{"formula": "ZnGeCSe", "sg": "R3m, rhombohedral", "case": "Cl-for-Se substitution, 1-in-7 replacement", "xc": "DFT-PBE", "remark": "doubtful", "density of states within about 0.4 eV of the Fermi level [states/eV per atom]": 0.122}
{"formula": "InNaOS", "sg": "Pmm2, orthorhombic", "xc": "HSE06@PBE", "theoretical widest gap near the Fermi level [eV]": 1.079, "theoretical gap between filled and empty levels [eV]": 1.079}
{"formula": "Hf3ZrSe8", "sg": "P2/m", "xc": "DFT-PBEsol", "remark": "doubtful: it includes the strain energy of another functional's geometry", "formation energy [eV/atom]": -1.33}
{"formula": "ZnCdTe2", "sg": "I-42d, tetragonal", "case": "(110) face, slab thickness = 4.5 Å", "xc": "DFT-PBEsol", "mean distance to the nearest neighbour [Å]": 2.612, "distance between the film's outermost nuclei [Å]": 2.950, "shortest distance between two atoms [Å]": 2.557}
{"formula": "MnSe", "sg": "P63/mmc, hexagonal", "case": "(10-10) face, slab thickness = 13.1 Å", "xc": "DFT (LDA)", "remark": "not the ground state", "density of states within about 0.2 eV of the Fermi level [states/eV per atom]": 0.917, "spin polarisation near the Fermi level [%]": -13.39, "largest spin moment on one atom [μB]": 3.587}
{"formula": "hexagonal close-packed Tb", "xc": "DFT-PBEsol", "remark": "not the ground state; doubtful: the run may have ended in a false, metastable or unconverged electronic or spin state", "density of states within about 0.2 eV of the Fermi level [states/eV per atom]": 4.618, "spin polarisation near the Fermi level [%]": -74.07, "largest spin moment on one atom [μB]": 7.054, "experimental value": "ordered moment 9.5 μB (hcp, for Tb, neutron diffraction)"}
{"formula": "TiAl", "sg": "P-6m2", "case": "Sc substituting for Ti, 1 in 18", "xc": "DFT-PBEsol", "lattice constant a [Å]": 2.861, "lattice constant c [Å]": 4.628, "mean distance from the doped site to its 12 nearest neighbours [Å]": 2.920, "change in volume per atom [%]": 1.196}
{"formula": "SnZrHf2O8", "sg": "Immm, orthorhombic", "xc": "DFT-PBEsol", "theoretical band gap [eV]": 2.61}
{"formula": "GeSi7", "sg": "Pm, monoclinic", "case": "As-for-Ge substitution, 1-in-4 replacement", "xc": "DFT-r2SCAN", "lattice constant a [Å]": 6.350, "lattice constant b [Å]": 3.844, "lattice constant c [Å]": 6.683, "mean distance from the doped site to its 4 nearest neighbours [Å]": 2.430, "change in volume per atom [%]": -0.008}
{"formula": "ZrCdS3", "sg": "R-3c, rhombohedral", "xc": "SCAN", "formation energy [eV/atom]": -1.28}
{"formula": "YAlPAs", "sg": "Pmm2", "case": "S substituting for P, 1 in 8", "xc": "DFT (LDA)", "theoretical widest gap near the Fermi level [eV]": 0.481, "theoretical gap between filled and empty levels [eV]": 0.000}
{"formula": "AlGaP2", "sg": "P-4m2, tetragonal", "case": "(100) face, slab thickness = 9.7 Å", "xc": "DFT-PBE", "ionization energy [eV]": 5.51}